At the r2SCAN level, OsCr2O6 (P42/mnm) shows a D_calc of 7.15 g cm⁻³, an energy of cohesion of 5.45 eV/atom and a total density of states (TDOS) at E_F of 0.05 per eV per atom.
At the r2SCAN level, K2Ni2Se3O9 (R3m) shows a largest local moment of 1.66 μB, a volume magnetization μ_0M of 0.00 T and an energy change from FM to the most stable non-FM ordering of -10 meV per magnetic atom.
According to r2SCAN, V3BaSb5 (Cmmm) has an E_form of -0.41 eV/atom.
According to PBE disordered spins, mean field, Mn4La5Si4H6 (I4/mmm) (transition: Néel) has a mean-field Néel temperature T_N from disordered spin configurations of 551 K.
At the PBE linear response level, Co5Th (P6/mmm) (transition: Curie) shows a θ_CW (linear response) of 1196 K, a magnon bandwidth from linear-response theory of 667 meV and a spin-wave stiffness D from linear response of 544 meV Å².
According to r2SCAN, ScGdB4 (P6/mmm) has a shear modulus μ of 166 GPa and a Young's modulus of elasticity of 379 GPa.
According to r2SCAN, Th5B2C2 (P2/m) has a calculated band-gap energy of 0.00 eV.
According to r2SCAN+rVV10, Al2CuSe3Br (Cm) has a V/N of 24.0 Å³ per atom.
According to r2SCAN+rVV10, Sn2MnTe3 (P4/nmm) has an E_form of -0.35 eV/atom.
According to r2SCAN+U, CoAgF5 (P2/m) has a D_calc of 4.42 g cm⁻³ and an E_hull (compound itself excluded from the hull) of 22 meV atom⁻¹.
According to r2SCAN, MoAl (P4/nmm) has a D_calc of 6.68 g cm⁻³, an E_hull (compound itself excluded from the hull) of 67 meV atom⁻¹ and a total density of states (TDOS) at E_F of 0.43 per eV per atom.
According to r2SCAN+U, MgF2 (Fd-3m) has a net magnetic moment μ of 0.00 μ_B/atom.
At the r2SCAN level, IrLi4O5 (P-1) shows an E_form of -1.69 eV/atom.
At the r2SCAN level, AuGd3O6 (P-1) shows an E_form of -2.90 eV/atom.
At the r2SCAN+D4 level, ZrCl2 (C2/m) shows a largest local moment of 0.23 μB, a volume magnetization μ_0M of 0.03 T, a magnitude of the spin polarization at the Fermi level of 77 % and an energy change from FM to the most stable non-FM ordering of 8.2 meV per magnetic atom.
According to HSE06, BeSO4 (Pc) has a calculated band-gap energy of 8.90 eV.